First-principles data

[HSE] an O vacancy near the interface of amorphous ZrO2 on amorphous Al2O3, 1.7 Å into the amorphous ZrO2 from interface 2, at a site bonded to 1 Al + 2 Zr (remark: one site in one model; the glass itself may hold the carrier; includes a wider rearrangement of the stack; the carrier is trapped on other atoms nearby; not converged with the cell's size; this method missed its lab check; includes rebonding): vertical level above valence band of amorphous ZrO2 (charge 0 to +1) = 2.09 eV, relaxation energy after the vertical transition (charge 0 to +1) = 2.80 eV, mass-weighted displacement ΔQ between the charge states (+1/0) = 24.7 amu^½ Å